Computed values

At the r²SCAN level, the (0001) surface of Ni2ZnGe3 (R3m) (no spin) shows a surface energy γ of 0.95 J/m^2.

At the r2SCAN+rVV10 level, the neutral point defect V_Se in spinel CdSc₂Se₄ (Se-rich) shows a defect formation enthalpy ΔHf of 3.07 eV.

According to the study of adsorption in BEEF-vdW (on RPBE's structures), the (001) surface of Nb8O9N7 (Pmm2) (slab: large) has a standard deviation σ_BEEF of the binding energy of adsorbed CO of 0.13 eV.

At the r2SCAN+rVV10 level, wurtzite indium phosphide (P6₃mc) shows an enthalpy of formation of -0.35 eV per atom. Measurements on InP (F-43m) find a formation enthalpy of -88.7 kJ/mol (298 K).

At the the study of adsorption in HSE06+D4 (starting from r2SCAN's structures) level, the ZrGaSi(010) surface (Cmcm) shows a hydrogen adsorption energy E_ads at the HSE06-D4 level of -0.01 eV.

At the r²SCAN level, TlTi₂CO₂ (P6₃/mmc) shows an enthalpy of formation of -1.86 eV per atom.

According to r²SCAN, Co₈N (Fm3̄m) has a bulk elastic modulus of 221 GPa.

At the r²SCAN level, KHf₂TiN₄ (Pm) (remark: the magnetic order is undecided) shows a net spin moment of 0.00 μ_B/atom.

At the r²SCAN level, Rb₂GeBr₄ (Pnma) shows an enthalpy of formation of -1.41 eV per atom.

At the r²SCAN level, the (0001) surface of Li3DyAs2 (P-3m1) shows a surface energy γ of 0.59 J/m^2.

At the r2SCAN+U level, CuMn₂AlO₆ (C2/m) shows a bulk elastic modulus of 87 GPa.

At the r²SCAN level, Nb₂Ni₃Si (R3̄m) shows a mass per unit volume of 8.36 g/cm^3, an energy relative to competing phases of 4 meV atom⁻¹, an E_coh of 5.76 eV per atom and an electronic density of states at the Fermi level N(EF) of 0.54 per eV per atom.